DFT results

ωB97M-V/SMD//B3LYP-D4 predicts that the second transition state in the aqueous oxidation of the Si-Si bond of SiF-Si at a corner of a ten-atom cage cut from silicon and capped with H, as on a (111) face (a cluster model of silicon) by ClO⁻ (3 further explicit waters, etchant at 1 mol/L, multistep oxidation; at this point: Si-O forms, Si-Si breaks and O-Cl breaks) has a Si-Si Wiberg bond order (bond to the leaving group) of 0.81, an IAO charge on the central Si atom of 0.82 e and an IAO atomic charge on the departing Si atom of 0.16 e.
ωB97M-V/SMD//B3LYP-D4 gives the first transition state in the aqueous cleavage of the Si-Si bond of SiF3-SiF3 (a cluster model of silicon) by OH⁻ (3 further explicit waters, etchant at 1 mol/L, associative path; at this point: Si-O forms and H transfer) a Si-Si Wiberg bond order (bond to the leaving group) of 0.83, an IAO charge on the central Si atom of 1.64 e, an IAO atomic charge on the departing Si atom of 1.63 e and a Si-O WBO (bond being formed) of 0.08.
ωB97M-V/SMD//B3LYP-D4 gives the third transition state in the aqueous oxidation of the Si-Si bond of Si(OH)3-SiH2PH2 (a cluster model of phosphorus-doped silicon) by peracetic acid (3 further explicit waters, etchant at 1 mol/L, multistep oxidation; at this point: Si-O forms, Si-Si breaks, O-O breaks and H transfer) a Si-Si Wiberg bond order (bond to the leaving group) of 0.68, an IAO charge on the central Si atom of 1.60 e and an IAO atomic charge on the departing Si atom of 0.33 e.
ωB97M-V/SMD//B3LYP-D4 predicts that the second transition state in the aqueous cleavage of the Si-Si bond of Si(OH)F-Si on an edge of a ten-atom cage cut from silicon and capped with H, as on a (100) face (a cluster model of silicon) by water (helped by NH3) (3 further explicit waters, etchant at 1 mol/L, associative path; at this point: Si-Si breaks) has a Si-Si Wiberg bond order (bond to the leaving group) of 0.34, an IAO charge on the central Si atom of 1.45 e and an IAO atomic charge on the departing Si atom of -0.33 e.
ωB97M-V/SMD//B3LYP-D4 predicts that the first intermediate in the aqueous cleavage of the Si-Si bond of SiF-Si at a corner of a ten-atom cage cut from silicon and capped with H, as on a (111) face (a cluster model of silicon) by NH2O⁻ (3 further explicit waters, etchant at 1 mol/L, associative path; at this point: adduct) has a Si-Si Wiberg bond order (bond to the leaving group) of 0.76, an IAO charge on the central Si atom of 0.77 e, an IAO atomic charge on the departing Si atom of 0.05 e and a Wiberg bond order of the new Si–O bond of 0.63.
ωB97M-V/SMD//B3LYP-D4 gives the third transition state in the aqueous cleavage of the Si-Si bond of SiH2(OH)-SiH3 (a cluster model of silicon) by HF2⁻ with NH4⁺ (3 further explicit waters, etchant at 1 mol/L, its parts already together, associative path; at this point: Si-Si breaks) a Si-Si Wiberg bond order (bond to the leaving group) of 0.33, an IAO charge on the central Si atom of 1.33 e and an IAO atomic charge on the departing Si atom of -0.18 e.
ωB97M-V/SMD//B3LYP-D4 gives the second transition state in the aqueous oxidation of the Si-Si bond of SiH(SiH₃)₂-SiH₃ (a cluster model of silicon) by H₂O₂ (1 further explicit water, etchant at 1 mol/L, multistep oxidation; at this point: Si-O forms, Si-Si breaks and O-O breaks) a Si-Si Wiberg bond order (bond to the leaving group) of 0.86, an IAO charge on the central Si atom of -0.01 e, an IAO atomic charge on the departing Si atom of 0.56 e and a Si-O WBO (bond being formed) of 0.08.
ωB97M-V/SMD//B3LYP-D4 predicts that the first transition state in the aqueous cleavage of the Si-Si bond of Si(OH)3-Si(GeH3)3 (a cluster model of SiGe) by OH⁻ (3 further explicit waters, etchant at 1 mol/L, associative path; at this point: Si-O forms and H transfer) has a Si-Si Wiberg bond order (bond to the leaving group) of 0.85, an IAO charge on the central Si atom of 1.55 e, an IAO atomic charge on the departing Si atom of -0.13 e and a Si-O WBO (bond being formed) of 0.22.
ωB97M-V/SMD//B3LYP-D4 predicts that the intermediate in the aqueous cleavage of the Si-Si bond of Si(SiH3)(OH)2-SiH3 (a cluster model of silicon) by water (1 further explicit water, in pure water, associative path; at this point: adduct) has a Si-Si Wiberg bond order (bond to the leaving group) of 0.91, an IAO charge on the central Si atom of 1.12 e and an IAO atomic charge on the departing Si atom of 0.30 e.
ωB97M-V/SMD//B3LYP-D4 predicts that the first intermediate in the aqueous cleavage of the Si-Si bond of SiH(OH)-SiH2 in the ring SiH(OH)(SiH2)5 (a cluster model of amorphous silicon) by F⁻ (3 further explicit waters, etchant at 1 mol/L, associative path; at this point: adduct) has a Si-Si Wiberg bond order (bond to the leaving group) of 0.94, an IAO charge on the central Si atom of 0.77 e, an IAO atomic charge on the departing Si atom of 0.14 e and a Wiberg bond order of the new Si–F bond of 0.32.
ωB97M-V/SMD//B3LYP-D4 predicts that the first intermediate in the aqueous cleavage of the Si-Si bond of Si(OH)3-SiH2F (a cluster model of silicon) by water (3 further explicit waters, in pure water, associative path; at this point: adduct) has a Si-Si Wiberg bond order (bond to the leaving group) of 0.85, an IAO charge on the central Si atom of 1.52 e and an IAO atomic charge on the departing Si atom of 0.77 e.
ωB97M-V/SMD//B3LYP-D4 predicts that the intermediate in the aqueous oxidation of the Si-Si bond of SiH2F-SiH3 (a cluster model of silicon) by H2O2 with F⁻ (3 further explicit waters, etchant at 1 mol/L, its parts already together, multistep oxidation; at this point: adduct) has a Si-Si Wiberg bond order (bond to the leaving group) of 0.95, an IAO charge on the central Si atom of 0.91 e, an IAO atomic charge on the departing Si atom of 0.32 e and a Wiberg bond order of the new Si–O bond of 0.37.
ωB97M-V/SMD//B3LYP-D4 predicts that TS-2 of aqueous HF₂⁻ attack cleaving the Si–Si bond in Si(OH)₃-SiH₂F, a silicon cluster model (3 further explicit waters, etchant at 1 mol/L, associative path; at this point: Si-Si breaks) has a Si-Si Wiberg bond order (bond to the leaving group) of 0.28, an IAO charge on the central Si atom of 1.87 e and an IAO atomic charge on the departing Si atom of 0.30 e.
ωB97M-V/SMD//B3LYP-D4 gives the second transition state in the aqueous oxidation of the Si-Si bond of Si(NH2)3-SiH3 (a cluster model of silicon-rich nitride) by HO2⁻ (3 further explicit waters, etchant at 1 mol/L, multistep oxidation; at this point: Si-O forms, Si-Si breaks and O-O breaks) a Si-Si Wiberg bond order (bond to the leaving group) of 0.60, an IAO charge on the central Si atom of 1.49 e and an IAO atomic charge on the departing Si atom of 0.17 e.
ωB97M-V/SMD//B3LYP-D4 predicts that the intermediate in the aqueous cleavage of the Si-Si bond of SiH(SiH3)2-SiH3 (a cluster model of silicon) by HF2⁻ (no further explicit waters, etchant at 1 mol/L, direct path with no adduct; at this point: with the bond broken and a new group on the center) has a Si-Si Wiberg bond order (bond to the leaving group) of 0.05, an IAO charge on the central Si atom of 0.70 e, an IAO atomic charge on the departing Si atom of 0.00 e and a Wiberg bond order of the new Si–F bond of 0.56.
ωB97M-V/SMD//B3LYP-D4 predicts that the first transition state of silicon wet etching by HF₂⁻, modelled as aqueous cleavage of the Si-Si bond of the cluster SiH₂(SiH₃)-SiH₃ (4 further explicit waters, etchant at 1 mol/L, associative path; at this point: Si-F forms and 2 H transfers) has a Si-Si Wiberg bond order (bond to the leaving group) of 0.89, an IAO charge on the central Si atom of 0.41 e, an IAO atomic charge on the departing Si atom of 0.24 e and a Si-F WBO (bond being formed) of 0.19.
ωB97M-V/SMD//B3LYP-D4 predicts that the transition state in the aqueous cleavage of the Si-Si bond of SiH(SiH3)2-SiH3 (a cluster model of silicon) by water (no further explicit waters, etchant at 1 mol/L, direct path with no adduct; at this point: Si-O forms, Si-Si breaks and H transfer) has a Si-Si Wiberg bond order (bond to the leaving group) of 0.30, an IAO charge on the central Si atom of 0.48 e, an IAO atomic charge on the departing Si atom of -0.14 e and a Si-O WBO (bond being formed) of 0.48.
ωB97M-V/SMD//B3LYP-D4 gives the first transition state of silicon wet etching by OH⁻, modelled as aqueous cleavage of the Si-Si bond of the cluster Si(SiH₃)F₂-SiH₃ (6 further explicit waters, etchant at 1 mol/L, associative path; at this point: Si-O forms and H transfer) a Si-Si Wiberg bond order (bond to the leaving group) of 0.94, an IAO charge on the central Si atom of 1.15 e, an IAO atomic charge on the departing Si atom of 0.35 e and a Si-O WBO (bond being formed) of 0.15.
ωB97M-V/SMD//B3LYP-D4 predicts that the second intermediate in the aqueous cleavage of the Si-Si bond of SiF-Si at a corner of a ten-atom cage cut from silicon and capped with H, as on a (111) face (a cluster model of silicon) by HF2⁻ with NH4⁺ (3 further explicit waters, etchant at 1 mol/L, its parts already together, associative path; at this point: with the bond broken and a new group on the center) has a Si-Si Wiberg bond order (bond to the leaving group) of 0.04, an IAO charge on the central Si atom of 1.13 e and an IAO atomic charge on the departing Si atom of -0.24 e.
ωB97M-V/SMD//B3LYP-D4 gives the fourth transition state in the aqueous cleavage of the Si-Si bond of SiF3-SiH2F (a cluster model of silicon) by HF2⁻ (3 further explicit waters, etchant at 1 mol/L, associative path; at this point: Si-Si breaks and H transfer) a Si-Si Wiberg bond order (bond to the leaving group) of 0.18, an IAO charge on the central Si atom of 2.01 e and an IAO atomic charge on the departing Si atom of 0.34 e.
ωB97M-V/SMD//B3LYP-D4 gives the first transition state in the aqueous oxidation of the Si-Si bond of SiH(OH)-SiH2 in the ring SiH(OH)(SiH2)5 (a cluster model of amorphous silicon) by HO2⁻ (3 further explicit waters, etchant at 1 mol/L, multistep oxidation; at this point: Si-O forms) a Si-Si Wiberg bond order (bond to the leaving group) of 0.94, an IAO charge on the central Si atom of 0.72 e, an IAO atomic charge on the departing Si atom of 0.16 e and a Si-O WBO (bond being formed) of 0.13.